Simulation summary

[r2SCAN meta-GGA] VNi (P4/mmm, no. 123): DOS within ~0.2 eV of E_F = 0.878 states/eV per atom, mean magnitude of the group velocity on the Fermi surface = 3.721 10⁵ m/s
[DFT (PBEsol)] YRh3B2 (P6/mmm, no. 191): min. optical phonon freq. at Γ (imag. as negative) = 95.20 cm-1, e-ph resistivity at room temperature (I ∥ ab) = 72.00 μΩ-cm, c-axis electron-phonon resistivity at room temperature = 11.98 μΩ-cm, electron-phonon coupling constant λ = 0.621, mean free path l_e of conduction electrons at room temperature = 5.468 nm